At the r²SCAN+rVV10 with HSE06 band edges level, an As dopant on a Mo site in 2H-MoS2 (at the chemical potential limit most favorable to the defect) shows a formation energy E_f of the defect with charge 0 for a Fermi level at the top of the valence band of 3.18 eV, a formation energy E_f of the defect with charge -1 for a Fermi level at the top of the valence band of 3.55 eV and a formation energy E_f of the defect with charge -2 for a Fermi level at the top of the valence band of 4.92 eV.
According to r²SCAN+rVV10, triclinic SrSb2F12 (space group P-1) has a formation energy from the elements of -2.9 eV/atom.
According to r²SCAN with HSE06 band edges, interstitial O in LaY3O6 (space group C2) (remark: further charges may be stable) has a (−2/0) defect level above the top of the valence band of 1.73 eV and a (−2/0) defect level below the bottom of the conduction band of 3.46 eV.
At the HSE06 hybrid DFT level, the (100) orthorhombic Dy3InS6 surface (space group Pnnm) (S-terminated, with half a plane of Dy, DyS and 2 S beneath, from the bulk band edges) (remark: 4f levels left out) shows a conduction band minimum below the vacuum level of 4.4 eV.
According to r2SCAN meta-GGA, the (11-20) hexagonal BaTaS3 surface (space group P63/mmc) (terminated by half a plane of S, with BaTaS beneath) has an E_surf of 0.4 J m⁻².
At the HSE06 hybrid DFT level, La_i migration in hexagonal BeO (space group P63mc) (wurtzite, +3 charge state) shows a migration barrier in all three dimensions of 2.95 eV.
According to r²SCAN with HSE06 band edges, an Er dopant on a Cu site in monoclinic Cu6Zn3Sn3Se4S8 (space group Cm) (4b site (0.34, 0.24, 0.67)) (remark: further charges may be stable; 4f levels left out) has a (0/+2) defect level above the top of the valence band of 0.84 eV and a (0/+2) defect level below the bottom of the conduction band of 0.09 eV.
At the r2SCAN meta-GGA level, the (100) tetragonal La5Cu5O13 surface (space group P4/m) (O-terminated, with CuO beneath and, on the other side, O-terminated, with La beneath) shows an average surface formation energy of 1.18 J m⁻² and a mean surface stress (fxx + fyy)/2 (tension positive) of 0.7 N/m.
According to r²SCAN with HSE06 band edges, As vacancy in CuGeAsS (space group R3m) (in the growth that favours it most) (remark: further charges may be stable) has a formation energy E_f of the defect with charge -3 for a Fermi level at the top of the valence band of 3.10 eV.
At the r²SCAN+rVV10 with HSE06 band edges level, an As dopant on a S site in monoclinic Zn4(P2S6)3 (space group C2/m) (Wyckoff site 4i, x = 0.4, y = 0, z = 0.12) shows a (0/+1) defect level above the top of the valence band of 0.49 eV, a (0/+1) defect level below the bottom of the conduction band of 2.27 eV, a (−1/0) defect level above the top of the valence band of 1.80 eV and a (−1/0) defect level below the bottom of the conduction band of 0.97 eV.
At the r²SCAN+rVV10 level, an electron trapped by its own lattice distortion in monoclinic C12H16CaK2N12O16 (space group C2/m) shows a self-trapping energy of 0.90 eV, a level position below the CBM of 3.22 eV and a lattice distortion energy of 2.32 eV.
According to r²SCAN+rVV10, the (211) Th3P4-type La3Te4 surface (terminated by half a plane of Te, with Te and La beneath) has a work function Φ of 3.6 eV.